Task: estimate the DFT-HSE06 result for the (O_i–Ti_In) defect complex in bixbyite indium oxide (charge +2, spin 1/2, on the In site with 6 O at a mean 2.19 Å, about C1 symmetry, nucleus: In with 6 O at 2.13 to 2.24 Å, 4.94 Å from the atom with the most spin) (remark: the sign means little, as η is near 1).
Answer: ¹¹⁵In nuclear quadrupole coupling constant 91.5 MHz and asymmetry parameter η 0.97

Task: estimate the DD-PBE0 on HSE06 geometries result for the (Si_Hf–In_Hf) defect complex in monoclinic hafnium oxide (space group P2_1/c, no. 14) (charge 0, spin 1/2, about C1 symmetry, nucleus: In with 6 O at 2.09 to 2.32 Å, part of the defect, 2.95 Å from the atom with the most spin) (remark: a lower, rearranged state exists).
Answer: ¹¹⁵In nuclear quadrupole coupling constant 276 MHz and net unpaired spin inside the atomic Voronoi polyhedron 0.002 electrons